When Ni incorporated on the Ga sublattice in alpha-Ga<sub>2</sub>O<sub>3</sub> (charge -1, 2 unpaired electrons, no free-carrier scattering, 1e20 defects/cm³, averaged over directions) is calculated with HSE06 (partly with r²SCAN force constants) + T-matrix and Boltzmann transport (remark: the same calculation in r2SCAN missed its lab check on dopants that give free carriers; the defect's scattering is probably a little low; leaves out scattering by the defect's spin or reorientation), the reduction of the lattice thermal conductivity at 300 K is 1.5 % and the added thermal resistivity at 300 K is 1.1 m K/kW.
When N incorporated on the Te sublattice in cubic ZnTe (charge -1, no free-carrier scattering, 1e20 defects/cm³) is calculated with PBEsol (partly with r²SCAN force constants) + T-matrix and Boltzmann transport (remark: the same calculation in r2SCAN missed its lab check on dopants that give free carriers; the defect's scattering is probably a little low), the reduction of the lattice thermal conductivity at 300 K is 34 % and the added thermal resistivity at 300 K is 24 m K/kW.
We ran PBEsol (partly with r²SCAN force constants) + T-matrix and Boltzmann transport on La incorporated on the C sublattice in 4H-SiC (P6<sub>3</sub>mc) (4H polytype, hexagonal (h) C site, charge +3, La relaxed off the site, no free-carrier scattering, 1e20 defects/cm³, averaged over directions) (remark: the same calculation in r2SCAN missed its lab check on dopants that give free carriers; the defect's scattering is probably a little low; from a small supercell, whose images affect the defect strongly) and found that its reduction of the lattice thermal conductivity at 300 K is 79 % and its added thermal resistivity at 300 K is 8.6 m K/kW.
We ran r²SCAN + T-matrix and Boltzmann transport on B on O's site in MgO (Fm-3m) (neutral, 3 unpaired electrons, 1e20 defects/cm³) (remark: this method missed its lab check; leaves out scattering by the defect's spin or reorientation) and found that its reduction of the lattice thermal conductivity at 300 K is 15 % and its added thermal resistivity at 300 K is 3.2 m K/kW.